First-principles data

Compound; Symmetry; Theory; Remark; Energy difference ΔE with respect to the C2 arrangement having 71% dissimilar-atom pairs [meV atom⁻¹]
Sc2InGaAl2N6; P1, #1; SCAN; doubtful: it includes the strain energy of another functional's geometry; -3.922